First-principles data

* aqueous conversion of [Fe(C6H5O7)(H2O)3] (octahedral, sextet, ligand bound by 1 alcohol O and 2 carboxyl O, protonated at carboxyl O) to [Fe(C6H6O7)(OH)(H2O)2] (octahedral, sextet, ligand bound by 1 alcohol OH and 2 carboxyl O, protonated at carboxyl O and coordinated alcohol O), balanced by liquid water; ligand, in any protonation state: citrate: r²SCAN-D4/SMD//B3LYP-D4 with no outer waters (remark: not checked against measurements) standard ΔG at 25 °C 18.7 kJ mol⁻¹
* aqueous conversion of [Hf(C3H4O3)(OH)2(H2O)3] (pentagonal bipyramidal, singlet, ligand bound by 1 alcohol O and 1 carboxyl O) to [Hf(C3H4O3)(OH)2(H2O)2] (octahedral, singlet, ligand bound by 1 alcohol O and 1 carboxyl O), balanced by liquid water; ligand, in any protonation state: L-lactate: LC-ωPBE-D3(BJ)/SMD//B3LYP-D4 with no outer waters (remark: not checked against measurements) standard ΔG at 25 °C -18.9 kJ mol⁻¹
* aqueous conversion of [NbO(C2H4NO2)(OH)2(H2O)] (distorted octahedral, singlet, ligand bound by 1 amine N and 1 carboxyl O) to [NbO(C2H5NO2)(OH)3(H2O)] (octahedral, singlet, ligand bound by 1 carboxyl O, protonated at amine N), balanced by liquid water; ligand, in any protonation state: glycinate: ωB97M-V/SMD//B3LYP-D4 with no outer waters (remark: not checked against measurements) standard ΔG at 25 °C 24.4 kJ mol⁻¹
* aqueous conversion of [Cu(C3H4N2)(OH)(H2O)3]⁺ (square pyramidal, doublet, ligand bound by 1 ring N, protonated at ring N) to [Cu(C3H4N2)(OH)(H2O)4]⁺ (octahedral, doublet, ligand bound by 1 ring N, protonated at ring N), balanced by liquid water; ligand, in any protonation state: imidazole: PBE0-D3(BJ)/SMD//B3LYP-D4 with no outer waters (remark: not checked against measurements) standard ΔG at 25 °C 8.6 kJ mol⁻¹
* aqueous conversion of [Ni(OH)3(H2O)3] (octahedral, doublet) to [Ni(OH)3(H2O)2] (square pyramidal, doublet), equation balanced using liquid H2O: LC-ωPBE-D3(BJ)/SMD//B3LYP-D4 with no outer waters (remark: not checked against measurements) standard ΔG at 25 °C -3.9 kJ mol⁻¹
* aqueous conversion of [MoOCl(OH)2(H2O)2] (distorted octahedral, doublet) to [MoOCl(OH)2(H2O)] (square pyramidal, doublet), equation balanced using liquid H2O: ωB97M-V/SMD//B3LYP-D4 with no outer waters (remark: not checked against measurements) standard ΔG at 25 °C 4.4 kJ mol⁻¹
* aqueous conversion of [Ga(C6H4O2)2(H2O)]⁻ (trigonal bipyramidal, singlet, ligand bound by 4 phenolic O) to [Ga(C6H4O2)2(H2O)2]⁻ (octahedral, singlet, ligand bound by 4 phenolic O), balanced by liquid water; ligand, in any protonation state: catecholate: LC-ωPBE-D3(BJ)/SMD//B3LYP-D4 with no outer waters (remark: not checked against measurements) standard ΔG at 25 °C 11.2 kJ mol⁻¹
* the aqueous conversion of [Fe(C6H5O7)(OH)(H2O)2]⁻ (octahedral, sextet, ligand bound by 1 alcohol O and 2 carboxyl O, protonated at carboxyl O) to [Fe(C6H5O7)(OH)(H2O)]⁻ (trigonal bipyramidal, sextet, ligand bound by 1 alcohol O and 2 carboxyl O, protonated at carboxyl O), balanced by liquid water; ligand, in any protonation state: citrate: ωB97M-V/SMD//B3LYP-D4 with no outer waters (remark: not checked against measurements) standard ΔG at 25 °C 8.9 kJ mol⁻¹
* aqueous conversion of [Bi(NH3)6(H2O)]³⁺ (capped octahedral, singlet) to [Bi(NH3)6]³⁺ (octahedral, singlet), equation balanced using liquid H2O: r²SCAN-D4/SMD//B3LYP-D4 with no outer waters (remark: not checked against measurements) standard ΔG at 25 °C 1.7 kJ mol⁻¹
* the aqueous conversion of [Ag(NH2OH)(H2O)2]⁺ (trigonal planar, singlet, ligand bound by 1 amine N, protonated at O on N) to [Ag(NH2OH)(H2O)]⁺ (linear, singlet, ligand bound by 1 amine N, protonated at O on N), balanced by liquid water; ligand, in any protonation state: hydroxylamine: ωB97M-V/SMD//B3LYP-D4 with 12 explicit outer waters and a learned potential's vibrations (remark: not checked against measurements; unsure by about 10 kJ/mol) standard ΔG at 25 °C 24.0 kJ mol⁻¹
* aqueous-phase transformation of the distorted octahedral complex [MoO2Cl(OH)(H2O)2] into the trigonal bipyramidal complex [MoO2Cl(OH)(H2O)] (both singlets), equation balanced using liquid H2O: LC-ωPBE-D3(BJ)/SMD//B3LYP-D4 with no outer waters (remark: not checked against measurements) standard ΔG at 25 °C 9.1 kJ mol⁻¹
* aqueous conversion of [Fe(C4H4O5)(H2O)4]⁺ (octahedral, sextet, ligand bound by 1 alcohol O and 1 carboxyl O, protonated at carboxyl O) to [Fe(C4H4O5)(H2O)3]⁺ (octahedral, sextet, ligand bound by 1 alcohol O and 2 carboxyl O, protonated at carboxyl O), balanced by liquid water; ligand, in any protonation state: L-malate: PBE0-D3(BJ)/SMD//B3LYP-D4 with no outer waters (remark: not checked against measurements) standard ΔG at 25 °C 11.9 kJ mol⁻¹
* the aqueous conversion of [Pb(NO3)(H2O)4]⁺ (roughly square pyramidal, singlet, ligand bound by 1 O) to [Pb(NO3)(H2O)4]⁺ (pentagonal pyramidal, singlet, ligand bound by 2 O), ligand, in any protonation state: nitrate: LC-ωPBE-D3(BJ)/SMD//B3LYP-D4 with no outer waters (remark: not checked against measurements) standard ΔG at 25 °C -11.4 kJ mol⁻¹
* aqueous conversion of [Co(C2H3N3)(H2O)5]³⁺ (octahedral, singlet, ligand bound by 1 ring N, protonated at ring N) to [Co(C2H4N3)(OH)(H2O)4]³⁺ (octahedral, quintet, ligand bound by 1 ring N, protonated at ring N ×2), balanced by liquid water; ligand, in any protonation state: 1,2,4-triazole: LC-ωPBE-D3(BJ)/SMD//B3LYP-D4 with no outer waters (remark: not checked against measurements) standard ΔG at 25 °C 46.3 kJ mol⁻¹
* the aqueous conversion of [Sn(NH3)2(OH)(H2O)]⁺ (distorted seesaw, singlet) to [Sn(NH3)2(OH)]⁺ (trigonal pyramidal, singlet), balanced by liquid water: ωB97M-V/SMD//B3LYP-D4 with no outer waters (remark: not checked against measurements) standard ΔG at 25 °C -7.2 kJ mol⁻¹
* the aqueous conversion of [LaF(OH)(H2O)6]⁺ (distorted dodecahedral, singlet) to [LaF(OH)(H2O)2]⁺ (tetrahedral, singlet), balanced by liquid water: PBE0-D3(BJ)/SMD//B3LYP-D4 with no outer waters (remark: not checked against measurements) standard ΔG at 25 °C -13.3 kJ mol⁻¹
* the aqueous conversion of [Ge(C2O4)(OH)3(H2O)]⁻ (octahedral, singlet, ligand bound by 2 carboxyl O) to [Ge(C2O4)(OH)3]⁻ (trigonal bipyramidal, singlet, ligand bound by 2 carboxyl O), balanced by liquid water; ligand, in any protonation state: oxalate: ωB97M-V/SMD//B3LYP-D4 with 12 explicit outer waters and a learned potential's vibrations (remark: not checked against measurements; unsure by about 10 kJ/mol) standard ΔG at 25 °C 5.0 kJ mol⁻¹
* the aqueous conversion of [MoO3(H3SiO4)]⁻ (tetrahedral, singlet, ligand bound by 1 O, protonated at O ×3) to [MoO3(H3SiO4)(H2O)]⁻ (trigonal bipyramidal, singlet, ligand bound by 1 O, protonated at O ×3), balanced by liquid water; ligand, in any protonation state: silicate: LC-ωPBE-D3(BJ)/SMD//B3LYP-D4 with no outer waters (remark: not checked against measurements) standard ΔG at 25 °C 25.1 kJ mol⁻¹
* aqueous conversion of [Zr(C2H5NO2)(OH)2(H2O)4]²⁺ (distorted dodecahedral, singlet, ligand bound by 2 carboxyl O, protonated at amine N) to [Zr(C2H5NO2)(OH)2(H2O)5]²⁺ (dodecahedral, singlet, ligand bound by 1 carboxyl O, protonated at amine N), balanced by liquid water; ligand, in any protonation state: glycinate: LC-ωPBE-D3(BJ)/SMD//B3LYP-D4 with no outer waters (remark: not checked against measurements) standard ΔG at 25 °C 18.6 kJ mol⁻¹
* aqueous conversion of [ZnCl2(OH)(H2O)]⁻ (tetrahedral, singlet) to [ZnCl2(OH)]⁻ (trigonal planar, singlet), equation balanced using liquid H2O: PBE0-D3(BJ)/SMD//B3LYP-D4 with no outer waters (remark: not checked against measurements) standard ΔG at 25 °C 11.0 kJ mol⁻¹
* aqueous conversion of [Ru(NO3)2(H2O)4]⁺ (octahedral, doublet, ligand bound by 2 O) to [Ru(NO3)2(H2O)3]⁺ (octahedral, doublet, ligand bound by 3 O), balanced by liquid water; ligand, in any protonation state: nitrate: LC-ωPBE-D3(BJ)/SMD//B3LYP-D4 with no outer waters (remark: not checked against measurements) standard ΔG at 25 °C 22.8 kJ mol⁻¹
* aqueous process yielding the trigonal-bipyramidal anion [InF4(H2O)]⁻ from the octahedral anion [InF4(H2O)2]⁻ (singlet reactant and product), equation balanced using liquid H2O: LC-ωPBE-D3(BJ)/SMD//B3LYP-D4 with no outer waters (remark: not checked against measurements) standard ΔG at 25 °C 4.9 kJ mol⁻¹
* the aqueous conversion of [Mn(HO2)3(H2O)3]⁻ (distorted octahedral, sextet, ligand bound by 2 O and 1 OH, protonated at O ×2 and coordinated O) to [Mn(HO2)3(H2O)2]⁻ (trigonal bipyramidal, sextet, ligand bound by 3 O, protonated at O ×3), balanced by liquid water; ligand, in any protonation state: peroxide: PBE0-D3(BJ)/SMD//B3LYP-D4 with no outer waters (remark: not checked against measurements) standard ΔG at 25 °C -10.6 kJ mol⁻¹
* aqueous conversion of [In(H3SiO4)(OH)(H2O)4]⁺ (octahedral, singlet, ligand bound by 1 O, protonated at O ×3) to [In(H3SiO4)(OH)(H2O)3]⁺ (square pyramidal, singlet, ligand bound by 1 O, protonated at O ×3), balanced by liquid water; ligand, in any protonation state: silicate: LC-ωPBE-D3(BJ)/SMD//B3LYP-D4 with no outer waters (remark: not checked against measurements) standard ΔG at 25 °C 14.7 kJ mol⁻¹
* the aqueous conversion of [Cu(H3SiO4)(H2O)] (linear, singlet, ligand bound by 1 O, protonated at O ×3) to [Cu(H3SiO4)(H2O)2] (T-shaped, singlet, ligand bound by 1 OH, protonated at O ×2 and coordinated O), balanced by liquid water; ligand, in any protonation state: silicate: ωB97M-V/SMD//B3LYP-D4 with no outer waters (remark: not checked against measurements) standard ΔG at 25 °C 36.5 kJ mol⁻¹
* aqueous conversion of [Ce(HO2)3(H2O)4]⁺ (roughly bicapped square antiprismatic, singlet, ligand bound by 3 O and 3 OH, protonated at coordinated O ×3) to [Ce(HO2)3(H2O)3]⁺ (tricapped trigonal prismatic, singlet, ligand bound by 3 O and 3 OH, protonated at coordinated O ×3), balanced by liquid water; ligand, in any protonation state: peroxide: PBE0-D3(BJ)/SMD//B3LYP-D4 with no outer waters (remark: not checked against measurements) standard ΔG at 25 °C -5.1 kJ mol⁻¹
* aqueous conversion of [SnCl3]⁻ (trigonal pyramidal, singlet) to [SnCl3(H2O)]⁻ (seesaw, singlet), equation balanced using liquid H2O: ωB97M-V/SMD//B3LYP-D4 with 12 explicit outer waters and a learned potential's vibrations (remark: not checked against measurements; unsure by about 10 kJ/mol) standard ΔG at 25 °C 14.0 kJ mol⁻¹
* aqueous conversion of [Se(OH)3]⁺ (trigonal pyramidal, singlet) to [Se(OH)3(H2O)]⁺ (seesaw, singlet), equation balanced using liquid H2O: PBE0-D3(BJ)/SMD//B3LYP-D4 with no outer waters (remark: not checked against measurements) standard ΔG at 25 °C 4.6 kJ mol⁻¹
* aqueous conversion of [HfF3(OH)(H2O)2] (octahedral, singlet) to [HfF3(OH)(H2O)4] (dodecahedral, singlet), equation balanced using liquid H2O: PBE0-D3(BJ)/SMD//B3LYP-D4 with no outer waters (remark: not checked against measurements) standard ΔG at 25 °C 48.0 kJ mol⁻¹
* aqueous conversion of [In(C2H6O7P2)(H2O)4]⁺ (octahedral, singlet, ligand bound by 2 phosphoryl O, protonated at alcohol O and phosphoryl O ×2) to [In(C2H6O7P2)(H2O)5]⁺ (capped trigonal prismatic, singlet, ligand bound by 2 phosphoryl O, protonated at alcohol O and phosphoryl O ×2), balanced by liquid water; ligand, in any protonation state: 1-hydroxyethane-1,1-diphosphonate: ωB97M-V/SMD//B3LYP-D4 with 12 explicit outer waters and a learned potential's vibrations (remark: not checked against measurements; unsure by about 10 kJ/mol) standard ΔG at 25 °C 30.0 kJ mol⁻¹
* aqueous conversion of [Ru(C6H5O2)(H2O)4]²⁺ (octahedral, doublet, ligand bound by 1 phenolic O and 1 phenolic OH, protonated at coordinated phenolic O) to [Ru(C6H5O2)(H2O)5]²⁺ (octahedral, doublet, ligand bound by 1 phenolic O, protonated at phenolic O), balanced by liquid water; ligand, in any protonation state: catecholate: ωB97M-V/SMD//B3LYP-D4 with 12 explicit outer waters and a learned potential's vibrations (remark: not checked against measurements; unsure by about 10 kJ/mol) standard ΔG at 25 °C 31.0 kJ mol⁻¹
* the aqueous conversion of [Co(HO2)3(H2O)3]⁻ (octahedral, quartet, ligand bound by 3 O, protonated at O ×3) to [Co(HO2)3(H2O)2]⁻ (trigonal bipyramidal, quartet, ligand bound by 3 O, protonated at O ×3), balanced by liquid water; ligand, in any protonation state: peroxide: LC-ωPBE-D3(BJ)/SMD//B3LYP-D4 with no outer waters (remark: not checked against measurements) standard ΔG at 25 °C -25.8 kJ mol⁻¹